First-principles data

| crystal | system | theory | net spin moment of the cell [μB] | largest spin moment on one atom [μB] | largest orbital moment on one atom, in size [μB] |
|---|---|---|---|---|---|
| pyrite-type SiN₂ | Co-on-Si substitution (Co_Si), 1 in every 16 substituted | PBEsol+SOC | 0.996 | 0.643 | 0.003 |